- amorphous InGaZnO4 (cooled at 3 K/ps), In atom (neighbours O at 2.05, 2.12, 2.18, 2.19 and 2.22 Å; nearest metal Zn at 3.06 Å; 4.6 Å from the defect) at an O vacancy holding one H (charge 0; as H on metal; the missing O was bonded to 3 In; nearest metals In at 2.1 Å, In at 2.1 Å, In at 2.2 Å, Zn at 2.9 Å and Ga at 3.5 Å): r²SCAN (remark: a learned potential made the glass; it may ionize in a larger cell; this form is never the stable one in HSE06) l = 0 component of the spin population in the atom's PAW augmentation sphere 0.006 electrons, atomic p spin population (PAW sphere) 0.004 electrons, d-projected spin population within the atomic PAW sphere 0.001 electrons